Hf₂TiIrO₈(010) slab in Cmm2, #35, t_film = 10.1 Å by HISS → electronic density of states near the Fermi level (within about 0.2 eV) 0.141 states/eV per atom, spin polarization near EF -100 %, largest single-site spin moment (m_max) 0.773 μ_B
monazite-type CaSO₄, neutral vacancy on the O sublattice (V(O)) (site 3 of 4), 24-atom supercell, elemental reference states by r²SCAN → defect formation energy 2.97 eV